First-principles data

DD-RSH-CAM predicts that InAlAs2 (P3m1) (-3% biaxial strain in the (11-20) plane) has a calculated band gap of 1.42 eV.
HSE06 predicts that Pb3Cd2Se5 (R-3m, #166) (-1% uniaxial strain along [11-20]) has a c lattice constant of 51.98 Å, a crystal density of 7.771 g/cm^3, an avg. NN distance r_NN of 2.957 Å, a minimum first-shell coordination distance d_min of Se of 2.862 Å, a maximum distance from Se to its first-shell neighbors of 3.059 Å and a mean transverse strain ε_trans of 0.328 %.